Calculated properties

ordered PdTe0.5Se0.5S (P1), P1 ordered phase, 44% dissimilar pairs by DFT (PBEsol) -> E_form -0.29 eV per atom
Lu4Co2Sn5 (C2/m) by HSE06 hybrid DFT -> calculated band gap 0.00 eV